First-principles data

Q: What does DFT (PBEsol) give for ordered LaNiSn0.5Si0.5C (P4mm)?
A: The calculated electronic band gap is 0.00 eV.

Q: What does PET-OMat-S (machine-learned potential) give for Ta8In (I4/mmm) (remark: doubtful: the cell is unstable against strain in DFT)?
A: The elastic stiffness coefficient c44 is 85.48 GPa, the VRH Poisson's ratio is 0.349, the polycrystalline P-wave velocity is 3.972 km/s, the transverse wave speed cT in a polycrystalline solid is 1.912 km/s and the θD from elastic constants is 241.1 K.